* amorphous indium gallium zinc oxide with an atomic ratio of In:Ga:Zn = 1:3:6, In atom (with a share of the trapped electrons; neighbours O at 2.14, 2.16 and 2.26 Å; nearest metal Zn at 2.56 Å; 3.63 Å from the defect) at interstitial H (charge -1; as a hydroxyl; nearest metals Zn at 2.3 Å, Zn at 2.4 Å, Ga at 2.6 Å, Zn at 2.6 Å and In at 3.0 Å): LAK ΔSCF on r²SCAN geometries (remark: not checked against measurements; a learned potential made the glass; metals trap two of the electrons, and in HSE06 such forms are almost never as stable as charge +1; includes a lasting rearrangement of the glass; without the cell's charged background, about 0.2 eV higher per unit of positive charge) XPS chemical shift ΔE_b of the In 3d level relative to its mean in the defect-free film -0.11 eV
* amorphous InGaZn4O7 capped with amorphous HfO2, In atom (bonded to 5 O at 2.09 to 2.33 Å; 3.8 Å from the defect's centre; 4.1 Å into the amorphous InGaZn4O7 from the interface) at a Zn vacancy with added H (charge +2; spin moment 1 μB; 2.5 Å into the amorphous InGaZn4O7 from the interface) in a stack: PBEsol ΔSCF on HSE06 geometries (remark: atoms' shifts narrowly missed their lab check; one small model of the interface; the mean of any spin-split line; includes a wider rearrangement of the stack; atoms move off their sites; the passivant doesn't stay bonded at the defect) XPS binding-energy shift of In 3d from the same atom's defect-free value -0.15 eV